First-principles data

At the DFT-r2SCAN level, CaMg6La [P-6m2] shows a theoretical band gap of 0.00 eV.
According to DFT-r2SCAN, HfNi2Si2 [I4/mmm] (remark: without LO-TO splitting) has a highest phonon wavenumber at q = 0 (without LO–TO splitting) of 516 1/cm.
According to HISS, RuRhCdSn [F-43m] (with the lattice vectors of RuRhZnSn) has a theoretical band gap of 0.00 eV.
According to DFT-HSE06, VWN2 [P-62m] (remark: doubtful: it includes the strain energy of another functional's geometry) has a ΔE_mix vs. P-6m2 WN and P-6m2 VN of -95.48 meV per atom.
According to DFT-r2SCAN, HfMoNiSi2 [I-4m2] has a volumetric mass density of 8.632 g/cm^3, a mean nearest-neighbour (NN) spacing of 2.458 Å, a lattice parameter along the a axis of 3.777 Å, a c of 10.50 Å and an average Mo-site bond length (4 nearest neighbors) of 2.398 Å.
According to HISS, VNb2 [I4/mmm] (with the lattice vectors of VMo2) has a lowest Γ-point phonon frequency excluding acoustic modes (imaginary reported as negative) of 173.3 1/cm.
At the WC level, Mg4HgSeTe4 [I-4] shows a hole effective mass (harmonic mean over directions) of 0.409 m₀.
At the DFT-r2SCAN level, HfZr2Ru3 [P4/mmm] shows a phonon-limited basal-plane resistivity at 300 K of 6.245 micro-ohm cm, a phonon-limited resistivity along the c axis at 300 K of 6.905 micro-ohm cm, a λep of 0.146 and an electron mean free path at 300 K of 37.81 nm.
According to DFT-r2SCAN, Mg3BN3 [P4/mmm] (biaxially strained by +1.5% in the (001) plane) (remark: without LO-TO splitting) has a highest phonon wavenumber at q = 0 (without LO–TO splitting) of 1767 1/cm.
At the DFT-PBEsol level, TiTa2V3N6 [P3m1] (remark: without LO-TO splitting) shows a highest phonon wavenumber at q = 0 (without LO–TO splitting) of 663 1/cm.
Experiment gives TiNi (phase not stated) a density of 6450 kg/m³. According to DFT-r2SCAN, TiNi [Pnma] has a volumetric mass density of 6.623 g/cm^3, a mean nearest-neighbour (NN) spacing of 2.484 Å, a lattice parameter along the a axis of 5.158 Å, a cell length b of 4.064 Å, a c of 5.097 Å and an average Ni-site bond length (11 nearest neighbors) of 2.603 Å.
At the DFT-PBEsol level, TiV2CN2 [P3m1] shows a V/N of 9.0 A^3/atom.
At the DFT-HSE06 level, CaNiLiGa [R3m] (with the lattice vectors of SrNiLiGa) (remark: doubtful) shows a mean carrier speed at the Fermi energy of 4.932 10⁵ m/s.
At the DFT-r2SCAN level, ZnCu4S4Te [I-4] shows a V/N of 19.1 A^3/atom.
According to r2SCAN+SOC, MgPt2Zn3 [Cmmm] has a V/N of 16.1 A^3/atom.
According to DFT-PBEsol, Sr2CdO3 [I4/mmm] (at 8 GPa) (remark: without LO-TO splitting) has a highest phonon wavenumber at q = 0 (without LO–TO splitting) of 514 1/cm.